Formula & System & Theory & Remark & Shortest adsorbate-surface Al(ads)···Cl(surf) contact (non-bonded) [angstrom] \\
\hline
trimethylaluminium adsorbed on the Si(111) surface with each topmost Si bonded to a single Cl & coverage 0.87 per nm², intact & r2SCAN+rVV10 & at best metastable, as a reacted form is lower in r2SCAN+rVV10 & 3.60 \\